r2SCAN predicts that CaTiN$_{2}$ (I$\bar{4}$2d, No. 122) has a formation energy of -1.6 eV per atom.

MACE-MPA-0 (machine-learned potential) predicts that Ag$_{2}$MgC$_{2}$O$_{6}$ (R$\bar{3}$, No. 148) has a lowest zone-center optical phonon frequency (negative if imaginary) of 53.20 1/cm.

LDA predicts that HfTiS4 (P-3m1) (remark: doubtful: the gap is so narrow that the bands may be crossed or inverted) has a calculated bandgap of 0.1 eV.

HSE06 gives Ba$_{4}$MgO$_{5}$ (I4/m, No. 87) a formation energy of -2.4 eV per atom.

PBEsol predicts that PrAgAl$_{3}$ (I4mm, No. 107) (+0.75% isotropic strain within the (100) plane) has a net magnetization of 0.4 μ_B/atom.

PET-MAD-S 1.6+D3(BJ) (machine-learned potential) gives monoclinic Bi4SSeTe4 (Cm) a compression modulus of 33 GPa.

PET-OMat-S (machine-learned potential) gives UAg$_{2}$Si$_{2}$ (P4/nmm, No. 129) a lowest zone-center optical phonon frequency (negative if imaginary) of -75.60 1/cm.

PBEsol gives LaLuO$_{3}$ (P3m1, No. 156) a calculated min. direct gap of 4.334 eV. Experiment gives LaLuO3 (perovskite, Pnma) an optical gap of 5.6 eV.